Calculated properties

| Crystal | Space group | System | Method | Remark | Result |
|---|---|---|---|---|---|
| SrCoO6Br | P312 | +1% [0001] uniaxial strain | GGA-PBEsol | doubtful | static dielectric constant ε_0 13 |
| Ir4As4TeSe3 | R3 | - | GW (G0W0 from HSE06) | - | computed electronic band gap 1.7 eV |